Sc4In3YN8 (space group Pm); MACE-MPA-0 (machine-learned potential); VRH shear modulus G: 106.6 GPa; E_Hill: 265.0 GPa; isotropic Poisson ratio (VRH): 0.243; longitudinal wave speed cL in a polycrystal: 7.222 km/s; polycrystalline shear wave velocity: 4.210 km/s; elastic Debye temperature θD: 598.9 K
Al2SeS (space group P-3m1), cell parameters taken from Ga2SeS; PBE+D3(BJ); VRH shear modulus G: 21.60 GPa; E_Hill: 53.84 GPa; elastic modulus C11: 96.27 GPa; elastic modulus C12: 25.31 GPa; elastic modulus C13: 13.21 GPa